Computed values

With r2SCAN, we obtain for triclinic Na4NiO4 [P-1] a net magnetic moment μ of 0.44 Bohr magnetons per atom.
Calculations on rhombohedral tantalum disulphide (TaS2) [R-3m] with r2SCAN+D3 yield a net magnetic moment μ of 0.23 Bohr magnetons per atom.